Computed values

monoclinic hafnium niobium cobalt silicide HfNbCoSi2 [C2/m], (010) surface plane, 7.6 Å thick layer by HSE06 → electronic DOS in a window of about ±0.2 eV centered on the Fermi energy 0.422 states/eV per atom
orthorhombic intermetallic TaNb2W2Mo [Amm2], (010) surface plane, 6.8 Å thick layer by HSE06 → electronic DOS in a window of about ±0.2 eV centered on the Fermi energy 0.765 states/eV per atom
tetragonal intermetallic V5Cr4 [I4/mmm], (100) surface plane, 8.7 Å thick layer by MGGAC → electronic DOS in a window of about ±0.2 eV centered on the Fermi energy 1.091 states/eV per atom
cubic intermetallic AgInSn [F-43m], (110) surface plane, 7.0 Å thick layer by WC → electronic DOS in a window of about ±0.2 eV centered on the Fermi energy 0.650 states/eV per atom
trigonal tantalum iron telluride TaFeTe2 [P3m1] by LDA → electronic DOS in a window of about ±0.2 eV centered on the Fermi energy 0.722 states/eV per atom, avg. Fermi velocity vF 1.804 10⁵ m/s, spin polarization around the Fermi energy -30.87 %, highest spin magnetic moment among all atomic sites 0.410 μB
tetragonal intermetallic Co2PdAl3 [P4/mmm] by HSE06 → electronic DOS in a window of about ±0.2 eV centered on the Fermi energy 0.156 states/eV per atom
monoclinic strontium rhodium arsenide SrRh2As2 [P21/c], (001) surface plane, 4.2 Å thick layer by PBEsol → electronic DOS in a window of about ±0.2 eV centered on the Fermi energy 0.942 states/eV per atom
rhombohedral hafnium gallium carbide Hf2GaC [R-3m], (11-20) surface plane, 4.9 Å thick layer by r²SCAN → electronic DOS in a window of about ±0.2 eV centered on the Fermi energy 0.639 states/eV per atom
hexagonal intermetallic Ba3Ca [P-6m2], (11-20) surface plane, 4.2 Å thick layer by r²SCAN (remark: doubtful: a label or description may not fit the structure that was computed) → electronic DOS in a window of about ±0.2 eV centered on the Fermi energy 2.094 states/eV per atom
monoclinic Se1 Te3 W2 [Pm] by r2SCAN-L → electronic DOS in a window of about ±0.2 eV centered on the Fermi energy 0.187 states/eV per atom
tetragonal intermetallic V8Cr [I4/mmm] by PBEsol → electronic DOS in a window of about ±0.2 eV centered on the Fermi energy 1.559 states/eV per atom, modulus of rigidity (Hill average) 38.43 GPa, VRH-averaged elastic modulus E 108.5 GPa, elastic tensor component C11 318.8 GPa, elastic tensor component C12 148.9 GPa, elastic tensor component C13 146.7 GPa
tetragonal intermetallic Zr2NbBi [P4/mmm], (110) surface plane, 10.4 Å thick layer by HSE03 → electronic DOS in a window of about ±0.2 eV centered on the Fermi energy 0.681 states/eV per atom
tetragonal lanthanum nickel copper silicide LaNiCuSi2 [P4/nmm], (100) surface plane, 4.1 Å thick layer by r²SCAN → electronic DOS in a window of about ±0.2 eV centered on the Fermi energy 0.393 states/eV per atom
tetragonal intermetallic RuAl8 [I4/mmm] by LDA → electronic DOS in a window of about ±0.2 eV centered on the Fermi energy 0.430 states/eV per atom
cubic intermetallic RhIn2 [Fm-3m], (110) surface plane, 11.1 Å thick layer by optB88-vdW → electronic DOS in a window of about ±0.2 eV centered on the Fermi energy 0.531 states/eV per atom
ZrCrB [P4/nmm] by SCAN+rVV10 → electronic DOS in a window of about ±0.2 eV centered on the Fermi energy 0.615 states/eV per atom
hexagonal scandium zinc gallium germanide Sc3ZnGa3Ge2 [P-62m] by PBEsol → electronic DOS in a window of about ±0.2 eV centered on the Fermi energy 0.461 states/eV per atom, modulus of rigidity (Hill average) 45.82 GPa, VRH-averaged elastic modulus E 117.8 GPa, elastic tensor component C11 149.1 GPa, elastic tensor component C12 69.10 GPa, elastic tensor component C13 57.07 GPa
cubic intermetallic VW [Fd-3m], (001) surface plane, 12.2 Å thick layer by r²SCAN → electronic DOS in a window of about ±0.2 eV centered on the Fermi energy 0.890 states/eV per atom, spin polarization around the Fermi energy 28.28 %, highest spin magnetic moment among all atomic sites 2.177 μB
tetragonal intermetallic FeRhPd [P4/nmm] by PBEsol+SOC → electronic DOS in a window of about ±0.2 eV centered on the Fermi energy 1.074 states/eV per atom, highest spin magnetic moment among all atomic sites 2.744 μB, highest atom-resolved orbital moment mL in absolute value 0.060 μB
La6ZnIn5 [Cmmm], (100) surface, 8.2 Å film by AM05 → electronic DOS in a window of about ±0.2 eV centered on the Fermi energy 1.248 states/eV per atom
trigonal As1 P1 Sb2 Zr4 [P-3m1], (11-20) surface plane, 7.7 Å thick layer by PBEsol → electronic DOS in a window of about ±0.2 eV centered on the Fermi energy 0.619 states/eV per atom
monoclinic intermetallic PtSn2 [P21/c], (010) surface plane, 6.6 Å thick layer by PBEsol → electronic DOS in a window of about ±0.2 eV centered on the Fermi energy 0.486 states/eV per atom
SrAu2AgZn2 [P-3m1], (10-10) surface, 11.6 Å film by HSE06 (remark: doubtful) → electronic DOS in a window of about ±0.2 eV centered on the Fermi energy 0.343 states/eV per atom
tetragonal intermetallic Sc5IrNi4 [P4/mmm] by r²SCAN → electronic DOS in a window of about ±0.2 eV centered on the Fermi energy 0.575 states/eV per atom
tetragonal B2 C1 Rh2 Th1 [I4/mmm], (100) surface plane, 5.8 Å thick layer by r²SCAN → electronic DOS in a window of about ±0.2 eV centered on the Fermi energy 0.490 states/eV per atom
tetragonal strontium bismuth sulfide Sr3BiS4 [I4/mmm], (100) surface plane, 6.0 Å thick layer by PBEsol → electronic DOS in a window of about ±0.2 eV centered on the Fermi energy 0.385 states/eV per atom
hexagonal intermetallic GdGa2 [P6/mmm], (11-20) surface plane, 6.3 Å thick layer by PBEsol → electronic DOS in a window of about ±0.2 eV centered on the Fermi energy 0.942 states/eV per atom, spin polarization around the Fermi energy -4.24 %, highest spin magnetic moment among all atomic sites 7.082 μB
tetragonal intermetallic Pt2Pd3Cu [P4/mmm], (110) surface plane, 7.8 Å thick layer by PBEsol → electronic DOS in a window of about ±0.2 eV centered on the Fermi energy 1.471 states/eV per atom
Pt3Ag2 [I4/mmm], (001) surface, 10.1 Å film by r2SCAN+SOC → electronic DOS in a window of about ±0.2 eV centered on the Fermi energy 0.952 states/eV per atom
orthorhombic intermetallic WRh3 [Pmmn], (001) surface plane, 14.2 Å thick layer by HSEsol → electronic DOS in a window of about ±0.2 eV centered on the Fermi energy 0.706 states/eV per atom
tetragonal zirconium silicide Zr8Si [I4/mmm] by PBEsol → electronic DOS in a window of about ±0.2 eV centered on the Fermi energy 0.964 states/eV per atom
monoclinic Ge3 Mo2 Si1 [Cm], (010) surface plane, 8.2 Å thick layer by HSE06 → electronic DOS in a window of about ±0.2 eV centered on the Fermi energy 0.540 states/eV per atom